Computed values

An O atom (bonded to 1 In, 1 Ga and 1 Zn; 3.03 Å from the defect) at an O vacancy (charge 0; the missing O was bonded to 1 In and 2 Ga; nearest metals Ga at 1.5 Å, In at 1.9 Å, Ga at 2.7 Å, Zn at 3.2 Å and Zn at 3.3 Å) in reduced-density amorphous InGaZnO4 (ρ = 4.75 g cm⁻³) was studied in r²SCAN (remark: not checked against measurements; a learned potential made the glass; with the core hole its sign may differ), where its O 1s binding energy shift in the initial-state approximation, relative to the O mean in the pristine film equals 0.25 eV and its O 1s binding energy shift in the initial-state approximation, relative to the same atom without the defect equals -0.18 eV.